DFT results

DFT-HSE06 run on AlCsC2O6 [R-3], neutral Ar interstitial (Ar_i), calculated in a cell of 40 atoms finished: maximum displacement of a host atom from its unrelaxed position = 0.337 Å
DFT-HSE06 run on Cd4Mg2SeTe5 [Pmm2], Li substitutional on Mg (LiMg) (site 2 of 2), 1 of 4 replaced finished: computed maximum gap around the Fermi energy = 1.865 eV, computed gap between the highest occupied and lowest unoccupied levels = 0.000 eV
DFT-HSE06 run on Sc8C2N3 [C2/m], (110) surface, 16.6 Å film finished: work function = 3.3 eV
BEEF-vdW run on InAu2Ni [I4/mmm], (100) facet, 6.1 Å thin film (remark: doubtful: it includes the strain energy of another functional's geometry) finished: surface energy per unit area = 0.8 J/m^2
rMS-RPBEl run on CdI2-type PdTe2, Sb substitutional on Pd (SbPd), 1 of 9 replaced (remark: doubtful) finished: mean density of states in a window of roughly ±0.4 eV centred on EF = 0.455 states/eV per atom
DFT-r2SCAN run on Co7Rh3 [Amm2] (remark: without LO-TO splitting) finished: highest optical phonon frequency at Γ = 263 1/cm
r2SCAN+rVV10 run on MnCs2F2Cl4 [I4/mmm], (100) facet, 10.3 Å thin film finished: net magnetic moment μ = 0.3 μB per atom
DFT-PBEsol run on BaMgBiH [P3m1], (11-20) surface, 4.8 Å film finished: valence band maximum below the vacuum level = 3.6 eV